We ran DFT-HSE06 on a Ni dopant on a Ta site in SiTa₂ (I4/mcm) (substituted fraction x = 1/16) and found that its density of states N(E) averaged over approximately E_F ± 0.4 eV is 0.415 states/eV per atom.
We ran DFT-HSE06 on an As dopant on a Cu site in Ba₂CuO₃ (Immm) (substituted fraction x = 1/5) and found that its density of states N(E) averaged over approximately E_F ± 0.4 eV is 0.094 states/eV per atom.